Simulation summary

Within RPBE//r2SCAN+rVV10, the reaction Al(acac)3* → Al vacancy + Al(acac)3(g) at a top Al atom (originally bonded to 5 F) on a-AlF₃ (surface area of 1.39 nm² per cell) (remark: not checked against measurements; a state may be metastable; crowded by its periodic images; one site of one small amorphous model) is found to have a desorption energy (E_des) of the etch product of -0.17 eV.